DFT-LDA gives a neutral nitrogen vacancy (VN) (next to 6 Y) in Ga1 N5 Sc2 Y2 in R-3m (30-atom cell, from the pure elements) (remark: doubtful: it includes the strain energy of another functional's geometry) a formation energy of 4.32 eV.

r2SCAN meta-GGA gives a neutral S vacancy (site 4 of 4) in CsIn5S8 in C2/m (28-atom cell, from the pure elements) a formation energy of 2.45 eV.

HSE06 hybrid DFT gives a neutral boron vacancy (VB) (site 1 of 2) in B4 Co4 Mg1 Sc1 in P4/mmm (40-atom cell, from the pure elements) (remark: doubtful: it includes the strain energy of another functional's geometry) a formation energy of 1.85 eV.

DFT (PBEsol) predicts that neutral copper on the tin site (CuSn) (site 1 of 3) in Au2 Cu3 In1 Sn6 in P-3m1 (36-atom cell, from the pure elements) has a formation energy of 0.30 eV.

SevenNet-l3i5 (machine-learned potential) predicts that a neutral barium vacancy (VBa) in Ba1 Bi1 Li1 in P4/nmm (24-atom cell, from the pure elements) has a formation energy of 2.38 eV.

PET-OMat-S (machine-learned potential) predicts that a neutral Au vacancy in Cs2Au2SnS4 in Fddd (36-atom cell, from the pure elements) has a formation energy of 0.96 eV.

r²SCAN+D4 gives a neutral O vacancy (next to 1 Mg and 5 Zn) in MgZnO2 in P2/m (32-atom cell, from the pure elements) a formation energy of 5.13 eV.

DFT (PBEsol) predicts that a neutral silicon vacancy (VSi) in Cs2 H6 Si1 in Fm-3m (36-atom cell, from the pure elements) has a formation energy of 2.09 eV.